Computed values

formula & symmetry & case & functional & remark & result \\
\hline
Al2Se5 & I4/m & - & evGW0@r²SCAN & - & calculated E$_g$ 2.7 eV \\
L12 Pt$_3$Al & - & - & vdW-DF2 & - & density of states within about 0.2 eV of the Fermi energy 0.835 states/eV per atom; avg. Fermi velocity v$_F$ 3.585 10⁵ m/s \\
MgAg$_2$Cu & #139 & biaxially strained by -2.4% in the (110) plane & PET-OMAD-S (machine-learned potential) & without LO-TO splitting & maximum zone-center phonon frequency (no LO-TO splitting) 283 cm-1 \\
Mo$_3$PtS$_7$Te & #156 & - & HISS & - & calculated E$_g$ 0.0 eV \\
Ga$_3$Al$_3$TeSe$_2$S$_3$ & #157 & - & HSE06+D3(BJ) & - & formation energy per atom -0.8 eV atom⁻¹ \\
InAl4N2As3 & I-4m2 & - & r²SCAN & - & D$_{calc}$ 4.464 g/cm3; ⟨d$_{NN}$⟩ 2.192 Å; lattice constant a 3.709 Å; c 25.71 Å; average In-site bond length (4 nearest neighbors) 2.545 Å \\
CsLiS & #194 & - & PET-OMAD-S (machine-learned potential) & - & bulk modulus K 24 GPa \\
AuNi7 & Fm-3m & - & PET-OMat-S (machine-learned potential) & - & speed of sound (longitudinal, polycrystalline) 5.240 km/s; polycrystalline transverse sound velocity 2.694 km/s; θ$_D$ from elastic constants 395.3 K \\